DFT results

formula  case  theory  remark  result
a-InGaZnO (In:Ga:Zn = 2:3:1)  Ga atom (bonded to 4 O; 3.63 Å from the defect) at an O vacancy holding one H (charge -1; as H on metal; the missing O was bonded to 1 In and 2 Ga; nearest metals Ga at 1.6 Å, Ga at 2.2 Å, In at 2.5 Å, Ga at 2.7 Å and Ga at 3.5 Å)  DFT-r2SCAN  not checked against measurements; a learned potential made the glass; it may ionize in a larger cell; metals trap two of the electrons, and in HSE06 such forms are almost never as stable as charge +1; without the cell's charged background, about 0.2 eV higher per unit of positive charge; with the core hole its sign may differ  ΔEB(Ga 1s, initial state) with respect to the pristine-film Ga average -0.02 eV; defect-induced initial-state shift in the Ga 1s binding energy of the same atom -0.03 eV
polar o-Hf0.5Zr0.5O2 with 6.25% of the cations replaced by Y and 1.56% of the O sites left vacant as compensation  film orientation (001), -1% biaxial strain, single quasi-random Hf15Zr15Y2O63 supercell, lowest unconstrained path located for switching 32 formula units  DFT (LDA)  not checked against measurements  activation barrier for ferroelectric switching 33.2 meV per formula unit
amorphous Si28B6P4O75 (BPSG, 3 B : 2 P : 14 Si)  one triplet O2 molecule  transition-state theory on r2SCAN on r2SCAN+rVV10 geometries  not checked against measurements; the glass is a bond-switching model; the search can miss sites where the gas takes an electron or reacts; uncertain by an order of magnitude or more; a real film may be far more permeable  log10 of the permeability coefficient in mol/(m·s·Pa) at infinite dilution and 25 °C, median over 5 simulation cells -27.8; log10 of the permeability coefficient in mol/(m·s·Pa) at infinite dilution and 200 °C, median over 5 simulation cells -23.1; log10 of the permeability coefficient in mol/(m·s·Pa) at infinite dilution and 400 °C, median over 5 simulation cells -20.6; log10 of the permeability coefficient in mol/(m·s·Pa) at infinite dilution and 900 °C, median over 5 simulation cells -18.0
gas-phase reaction HfEt4 + NH3 → HfEt3(NH2) + C2H6  -  r2SCAN-D4//PBE0-D3(BJ)  not checked against measurements; the barrier from the reactants' complex may be much higher  enthalpy of activation at 298 K (one step, relative to separated reactants) 13.2 kJ mol⁻¹
pristine (-111) facet of m-ZrO2  surface Zr atom (bonded to 7 O, and to Cl of the adsorbate; 1.4 Å below the adsorbate-free surface's top heavy atom) beside the adsorbed product of the step HfCl3* → HfCl2* + Cl* (earlier: HfCl4 dissociates at its bond to Cl), surface coverage 0.75 nm⁻²  PBEsol ΔSCF on r2SCAN+rVV10 geometries  its lab check passed, but had no case like this; the product may have lower forms; less sure for a transition metal in a compound  binding energy offset of the zirconium 3d5/2 photoemission peak from the substrate's own peak -0.02 eV
a-Al2O3 (7.2 OH/nm²)  methylsilane adsorbed, cell footprint 1.11 nm²  r2SCAN+rVV10  not checked against measurements; includes a surface proton's move; one patch of a glass that a learned potential made; the slab has a lower form  adsorption energy of the intact molecule, negative when bound -0.55 eV
bare W(110) surface  reaction Ru(tmm)(CO)3 → Ru(tmm)(CO)2* + CO* (Ru(tmm)(CO)3 = tricarbonyl(trimethylenemethane)ruthenium) at a full inhibitor layer of trimethoxy(propyl)silane (bound by Si(nPr)(OMe)3 → SiC5H13O2* + CH2O* + ½ H2; 2.0 per nm²), 1.48 nm² surface unit cell, gas-phase pressure of 10 Pa  transition-state theory on optB88-vdW//r2SCAN+rVV10  not checked against measurements; from a constrained structure, not a true saddle; other bonds change too; the inhibitors move aside, over an unknown barrier; the top may be a constrained point on the way into the layer; with estimated vibrations  Arrhenius activation energy of the reaction from the adsorbed state at 250 °C 2.09 eV; log10(k/s⁻¹) from the adsorbed state at 250 °C -9.8; base-10 logarithm of the per-site forward rate in s⁻¹ at 250 °C, assuming no reverse reaction -16.1
melt-quenched amorphous InGaZnO4 (quench rate 3 K/ps)  Ga atom (neighbours O at 1.82, 1.87 and 1.88 Å; H at 1.53 Å; nearest metal Ga at 3.02 Å; 1.53 Å from the defect) at an O vacancy holding one H (charge -1; as H on metal; the missing O was bonded to 1 In and 2 Ga; nearest metals Ga at 1.6 Å, In at 1.6 Å, Ga at 2.2 Å, In at 3.1 Å and Ga at 3.6 Å)  DFT-r2SCAN  not checked against measurements; a learned potential made the glass; metals trap two of the electrons, and in HSE06 such forms are almost never as stable as charge +1; without the cell's charged background, about 0.2 eV higher per unit of positive charge; with the core hole its sign may differ  ΔEB(Ga 1s, initial state) with respect to the pristine-film Ga average -0.41 eV; defect-induced initial-state shift in the Ga 1s binding energy of the same atom -0.44 eV
HfCp2Me2 adsorbed on amorphous HfO2 with 6.7 OH per nm²  0.84 intact molecules per nm²  r2SCAN+rVV10  not checked against measurements; one small patch, and a learned potential made the glass  E_ads (negative for stable adsorption) -1.22 eV
CH3C(CH2)OH* on Ru(0001)  -  rev-vdW-DF2  -  shortest C-Ru distance (adsorbate C, surface Ru) 2.13 Å; shortest H-Ru distance (adsorbate H, surface Ru) 1.97 Å; shortest O-Ru distance (adsorbate O, surface Ru) 2.29 Å; intra-adsorbate C–H bond length 1.15 Å; length of the longest C-C bond within the adsorbed species 1.50 Å; intra-adsorbate C–O bond length 1.45 Å
beta-Ga2O3  Cr substituting for Ga (Cr_Ga), charge +2, spin 1/2, on the Ga site with 4 O at a mean 1.84 Å, about Cs symmetry, nucleus: Cr with 4 O at 1.67 to 1.71 Å, part of the defect and with the most spin  DFT-HSE06  not checked against measurements  ⁵³Cr quadrupolar coupling constant CQ 14.8 MHz; asymmetry parameter η 0.65
gas-phase reaction SiMe3(OiPr) → SiMe3(OH) + propene  -  CCSD(T)//PBE0-D3(BJ)  not checked against measurements  reaction enthalpy ΔHr at T = 298 K 59.2 kJ mol⁻¹
tetragonal (P42/nmc) ZrO2 with Ge on 6.25% of the cation sites, with the dopants filling adjacent cation planes in turn, normal to the polar phase's b axis  stress-free, Zr30Ge2O64 cell  r2SCAN+rVV10  not checked against measurements  arithmetic mean of the Voigt and Reuss bulk moduli 198 GPa; isotropic aggregate shear modulus, (GV + GR)/2 77 GPa
SiClF2* ⟶ SiF2* + Cl* at the Si-terminated (011) facet of PtSi (lattice constants b < a < c)  -  r2SCAN+rVV10//rev-vdW-DF2  the same calculation in rev-vdW-DF2 missed its lab check  Ea from the adsorbed reactant 0.43 eV
self-trapped-hole peroxide state (q = +2) in a-In-Ga-Zn-O with In:Ga:Zn = 1:1:2  on atoms within a few Å of an O site at the top of the valence band, originally bonded to Zn at 1.95 Å, Zn at 2.02 Å, In at 2.12 Å, In at 2.35 Å  DFT-HSE06  a learned potential made the glass; not checked against measurements, and a related check on crystals missed; one site in one model  trap depth Ec − Et (0/2+) 1.96 eV; trap level Et − Ev (0/2+) 0.64 eV
amorphous SiBCN with 8 at.% H (Si28B24N54C8H10 model)  reaction Si-C + HBr → Si-Br + H-C of one molecule with one Si-C bond, at one 1.77 Å bond picked for a low product, with the attacked Si bonded to 2 N and 1 C, and the leaving C to 1 B and 2 Si at angles of 110° and 117° to the bond  PBE0-D3(BJ) on r2SCAN+rVV10 geometries  the glass is a bond-switching model; this glass's gap and easiest reactions may be those of defects  calculated E_LUMO − E_HOMO at Γ for the starting cell without the molecule 4.09 eV